compound & system & method & result \\
\hline
third intermediate in the aqueous cleavage of the Si-O bond of Si(OH)F2-OSiH3 (a cluster model of SiO2) by acid hydrolysis with H3O⁺ & 4 further explicit waters, etchant at 1 mol/L, associative path; at this point: adduct & B3LYP-D4/C-PCM & interatomic distance r(Si-O) for the bond to the departing group 1.870 Å \\
the second intermediate in the aqueous cleavage of the Si-O bond of Si(OSiH3)2(CH3)-OSiH3 (a cluster model of a low-k organosilicate) by HF with H3O⁺ & 3 further explicit waters, etchant at 1 mol/L, its parts already together, associative path; at this point: adduct & B3LYP-D4/C-PCM & interatomic distance r(Si-O) for the bond to the departing group 2.025 Å; Si-F bond length (entering group) 1.731 Å; angle of the new bond relative to the bond to the leaving group 175 ° \\